Calculated properties

rhombohedral ordered Mg₀.₂₅Cd₀.₅Hg₀.₂₅Te (space group #160), (112̄0) surface plane, 9.2 Å slab | HSE06 | theoretical Eg^dir: 2.061 eV
rhombohedral SnPbPo₂ (space group #166), (112̄0) surface plane, 9.2 Å slab | HISS | theoretical Eg^dir: 0.894 eV
orthorhombic ordered Si₀.₅Ge₀.₅ (space group #58) | HSEsol | theoretical Eg^dir: 1.199 eV
MgTl2Cl4 (space group C2/m), (110) surface, 10.8 Å film | HSE06 | theoretical Eg^dir: 4.692 eV